First-principles data

We ran LAK on r2SCAN geometries on an O atom (bonded to 3 In at 2.11 to 2.13 Å) in amorphous InGaZnO4 generated with a cooling rate of 270 K/ps (defect-free, melt-quenched sample 5) (remark: such values missed their lab check; a learned potential made the glass) and found that its ¹⁷O quadrupole coupling constant (C_Q) is 5.34 MHz.
We ran HSE06 on r2SCAN geometries on an O atom (bonded to 2 In and 1 Ga at 1.83 to 2.13 Å) in a-In–Ga–Zn–O with cation ratio In:Ga:Zn = 3:1:1 (defect-free, melt-quenched sample 1) (remark: such values missed their lab check; a learned potential made the glass) and found that its ¹⁷O quadrupole coupling constant (C_Q) is 5.43 MHz.
When an O atom (bonded to 3 In and 1 Zn; 3.79 Å from the defect) at interstitial H (charge +1; as a hydroxyl; nearest metals In at 2.6 Å, In at 2.7 Å, In at 2.8 Å, Ga at 3.0 Å and In at 3.2 Å) in a-In–Ga–Zn–O with cation ratio In:Ga:Zn = 10:1:1 is calculated with DFT (r2SCAN) (remark: such values missed their lab check; a learned potential made the glass), the ¹⁷O quadrupole coupling constant (C_Q) is 2.66 MHz and the EFG asymmetry parameter η is 0.56.
We ran DFT (r2SCAN) on an O atom (bonded to 2 In and 2 Zn; 3.21 Å from the defect) at interstitial H (charge -1; as a hydroxyl; nearest metals Zn at 2.5 Å, Zn at 2.6 Å, Zn at 2.7 Å, In at 2.8 Å and Zn at 3.0 Å) in non-crystalline In-Zn oxide of metal composition In:Zn = 1:1 (remark: such values missed their lab check; a learned potential made the glass; it may ionize in a larger cell; metals trap two of the electrons, and in HSE06 such forms are almost never as stable as charge +1; includes a lasting rearrangement of the glass) and found that its ¹⁷O quadrupole coupling constant (C_Q) is 3.70 MHz and its EFG asymmetry parameter η is 0.48.
We ran HSE06 on r2SCAN geometries on an O atom (bonded to 2 In, 1 Ga and 1 Zn; 3.56 Å from the defect) at interstitial H (charge -1; as H on metal; nearest metals Zn at 1.5 Å, Ga at 2.1 Å, In at 3.3 Å, Zn at 3.4 Å and Ga at 3.5 Å) in a-In–Ga–Zn–O with cation ratio In:Ga:Zn = 1:2:1 (remark: such values missed their lab check; a learned potential made the glass; usually not the lowest form at this charge; includes a lasting rearrangement of the glass; the sign means little, as η is near 1) and found that its ¹⁷O quadrupole coupling constant (C_Q) is 3.23 MHz.
When an O atom (bonded to 3 In; 3.95 Å from the defect) at an O vacancy (charge +2; the missing O was bonded to 3 In; nearest metals In at 2.1 Å, In at 2.1 Å, In at 2.3 Å, In at 3.5 Å and In at 3.6 Å) in a-In2O3 is calculated with DFT (r2SCAN) (remark: such values missed their lab check; a learned potential made the glass; includes a lasting rearrangement of the glass), the ¹⁷O quadrupole coupling constant (C_Q) is 5.20 MHz and the EFG asymmetry parameter η is 0.71.
We ran LAK on r2SCAN geometries on an O atom (bonded to 1 In and 2 Zn at 1.87 to 2.15 Å) in amorphous In-Ga-Zn oxide (In:Ga:Zn = 5:1:3) (defect-free, quenched sample 2) (remark: such values missed their lab check; a learned potential made the glass) and found that its ¹⁷O quadrupole coupling constant (C_Q) is 2.36 MHz.
When an O atom (bonded to 1 In and 2 Ga at 1.88 to 2.12 Å) in a-In–Ga–Zn–O with cation ratio In:Ga:Zn = 2:2:1 (defect-free, melt-quenched sample 7) is calculated with HSE06 on r2SCAN geometries (remark: such values missed their lab check; a learned potential made the glass), the ¹⁷O quadrupole coupling constant (C_Q) is 5.45 MHz.
When an O atom (bonded to 4 Zn; to 5 Zn without the defect; 3.43 Å from the defect) at an O vacancy holding one H (charge +1; as H on metal; the missing O was bonded to 4 Zn; nearest metals Zn at 1.9 Å, Zn at 2.0 Å, Zn at 2.0 Å, Zn at 2.8 Å and Zn at 3.1 Å) in non-crystalline In-Zn oxide of metal composition In:Zn = 1:5 is calculated with DFT (r2SCAN) (remark: such values missed their lab check; a learned potential made the glass; the sign means little, as η is near 1), the ¹⁷O quadrupole coupling constant (C_Q) is -2.76 MHz and the EFG asymmetry parameter η is 0.94.
When an O atom (bonded to 2 Ga and 2 Zn; 2.70 Å from the defect) at an O vacancy (charge +2; the missing O was bonded to 1 In, 1 Ga and 2 Zn; nearest metals Zn at 2.3 Å, Zn at 2.3 Å, Ga at 2.9 Å, Ga at 3.2 Å and In at 3.7 Å) in a-In–Ga–Zn–O with cation ratio In:Ga:Zn = 4:2:3 is calculated with DFT (r2SCAN) (remark: such values missed their lab check; a learned potential made the glass; includes a lasting rearrangement of the glass), the ¹⁷O quadrupole coupling constant (C_Q) is 3.91 MHz and the EFG asymmetry parameter η is 0.23.
We ran HSE06 on r2SCAN geometries on an O atom (bonded to 1 Ga and 2 Zn; 2.77 Å from the defect) at interstitial H (charge -1; as H on metal; nearest metals Zn at 1.6 Å, Zn at 1.7 Å, Zn at 2.9 Å, Ga at 3.0 Å and Zn at 3.2 Å) in non-crystalline Ga-Zn oxide of metal composition Ga:Zn = 1:2 (remark: such values missed their lab check; a learned potential made the glass; usually not the lowest form at this charge) and found that its ¹⁷O quadrupole coupling constant (C_Q) is -2.67 MHz.
When an O atom (bonded to 3 Ga; 2.65 Å from the defect) at an O vacancy (charge 0; the missing O was bonded to 3 Ga; nearest metals Ga at 1.5 Å, Ga at 1.6 Å, Ga at 2.5 Å, Ga at 3.3 Å and Ga at 3.3 Å) in a-Ga2O3 is calculated with HSE06 on r2SCAN geometries (remark: such values missed their lab check; a learned potential made the glass; the sign means little, as η is near 1), the ¹⁷O quadrupole coupling constant (C_Q) is -5.02 MHz.
When an O atom (bonded to 3 In and 1 Ga; 3.22 Å from the defect) at an O vacancy (charge 0; the missing O was bonded to 3 In and 1 Zn; nearest metals In at 1.7 Å, In at 2.1 Å, Zn at 2.3 Å, In at 2.4 Å and Zn at 3.3 Å) in a-In–Ga–Zn–O with cation ratio In:Ga:Zn = 4:1:1 is calculated with DFT (r2SCAN) (remark: such values missed their lab check; a learned potential made the glass; it may ionize in a larger cell), the ¹⁷O quadrupole coupling constant (C_Q) is 1.88 MHz and the EFG asymmetry parameter η is 0.17.
We ran LAK on r2SCAN geometries on an O atom (bonded to 1 In and 3 Zn; 1.99 Å from the defect) at interstitial H (charge -1; as a hydroxyl; nearest metals In at 2.6 Å, Zn at 2.6 Å, In at 2.6 Å, In at 2.6 Å and Zn at 2.7 Å) in a-In–Ga–Zn–O with cation ratio In:Ga:Zn = 2:1:1 (remark: such values missed their lab check; a learned potential made the glass; it may ionize in a larger cell; metals trap two of the electrons, and in HSE06 such forms are almost never as stable as charge +1) and found that its ¹⁷O quadrupole coupling constant (C_Q) is -2.33 MHz.
We ran LAK on r2SCAN geometries on an O atom (bonded to 1 In and 2 Zn; 3.95 Å from the defect) at interstitial H (charge +1; as a hydroxyl; nearest metals Zn at 2.6 Å, In at 2.7 Å, In at 2.7 Å, In at 2.9 Å and Zn at 2.9 Å) in amorphous In-Ga-Zn oxide (In:Ga:Zn = 5:1:6) (remark: such values missed their lab check; a learned potential made the glass) and found that its ¹⁷O quadrupole coupling constant (C_Q) is -2.28 MHz.
When an O atom (bonded to 1 Ga and 3 Zn; 3.56 Å from the defect) at an O vacancy (charge +2; the missing O was bonded to 1 Ga and 3 Zn; nearest metals Zn at 1.8 Å, Zn at 2.3 Å, Zn at 2.3 Å, Ga at 2.3 Å and Ga at 3.2 Å) in a-In–Ga–Zn–O with cation ratio In:Ga:Zn = 1:1:4 is calculated with DFT (r2SCAN) (remark: such values missed their lab check; a learned potential made the glass; includes a lasting rearrangement of the glass), the ¹⁷O quadrupole coupling constant (C_Q) is -3.75 MHz and the EFG asymmetry parameter η is 0.54.
When an O atom (bonded to 3 In; 3.49 Å from the defect) at interstitial H (charge +1; as a hydroxyl; nearest metals Ga at 2.4 Å, In at 2.6 Å, In at 2.6 Å, In at 2.9 Å and In at 3.2 Å) in non-crystalline In-Ga oxide of metal composition In:Ga = 1:1 is calculated with DFT (r2SCAN) (remark: such values missed their lab check; a learned potential made the glass), the ¹⁷O quadrupole coupling constant (C_Q) is 4.68 MHz and the EFG asymmetry parameter η is 0.45.
We ran LAK on r2SCAN geometries on an O atom (bonded to 1 In and 3 Zn; 2.70 Å from the defect) at interstitial H (charge -1; as H on metal; nearest metals Zn at 1.7 Å, Zn at 1.8 Å, In at 2.7 Å, Zn at 2.7 Å and Zn at 2.9 Å) in non-crystalline In-Zn oxide of metal composition In:Zn = 1:3 (remark: such values missed their lab check; a learned potential made the glass; usually not the lowest form at this charge) and found that its ¹⁷O quadrupole coupling constant (C_Q) is 2.65 MHz.
We ran DFT (r2SCAN) on an O atom (bonded to 3 In and 1 Ga; to 2 In and 1 Ga without the defect; 2.70 Å from the defect) at an O vacancy holding two H (charge +2; as one H on metal and a hydroxyl; the missing O was bonded to 3 In and 1 Ga; nearest metals In at 2.1 Å, Ga at 2.1 Å, In at 2.4 Å, In at 2.6 Å and In at 3.3 Å) in non-crystalline In-Ga oxide of metal composition In:Ga = 2:1 (remark: such values missed their lab check; a learned potential made the glass) and found that its ¹⁷O quadrupole coupling constant (C_Q) is 3.25 MHz and its EFG asymmetry parameter η is 0.37.
When an O atom (bonded to 1 In and 2 Ga; 2.88 Å from the defect) at an O vacancy (charge +2; the missing O was bonded to 2 In and 2 Ga; nearest metals In at 2.2 Å, Ga at 2.4 Å, In at 2.5 Å, Ga at 2.6 Å and Ga at 3.4 Å) in amorphous In-Ga oxide (In:Ga = 3:1) is calculated with DFT (r2SCAN) (remark: such values missed their lab check; a learned potential made the glass; includes a lasting rearrangement of the glass), the ¹⁷O quadrupole coupling constant (C_Q) is 4.91 MHz and the EFG asymmetry parameter η is 0.45.
We ran DFT (r2SCAN) on an O atom (bonded to 1 In, 1 Ga and 1 Zn at 1.87 to 2.10 Å) in amorphous In-Ga-Zn oxide (In:Ga:Zn = 1:3:2) (defect-free, quenched sample 3) (remark: such values missed their lab check; a learned potential made the glass) and found that its ¹⁷O quadrupole coupling constant (C_Q) is 4.45 MHz and its EFG asymmetry parameter η is 0.87.
When an O atom (bonded to 1 In, 1 Ga and 2 Zn; 3.45 Å from the defect) at interstitial H (charge +1; as a hydroxyl; nearest metals Zn at 2.5 Å, In at 2.7 Å, Ga at 2.8 Å, Ga at 3.0 Å and In at 3.1 Å) in a-In–Ga–Zn–O with cation ratio In:Ga:Zn = 3:1:2 is calculated with DFT (r2SCAN) (remark: such values missed their lab check; a learned potential made the glass; the structure isn't a minimum in HSE06), the ¹⁷O quadrupole coupling constant (C_Q) is -3.51 MHz and the EFG asymmetry parameter η is 0.81.
When an O atom (bonded to 2 In and 2 Zn at 1.99 to 2.22 Å) in amorphous In-Ga-Zn oxide (In:Ga:Zn = 2:1:2) (defect-free, quenched sample 3) is calculated with DFT (r2SCAN) (remark: such values missed their lab check; a learned potential made the glass), the ¹⁷O quadrupole coupling constant (C_Q) is 3.56 MHz and the EFG asymmetry parameter η is 0.67.